1. Fe₄Ge₃La₄Si₅ [Cm]: r2SCAN mean nearest-neighbour (NN) distance of silicon for a coordination number of 3 2.403 Å, mean nearest-neighbour (NN) distance of germanium for a coordination number of 3 2.497 Å
2. La4Zn4Si3Ge [C2]: PBEsol mean nearest-neighbour (NN) distance of silicon for a coordination number of 3 2.414 Å, mean nearest-neighbour (NN) distance of germanium for a coordination number of 3 2.461 Å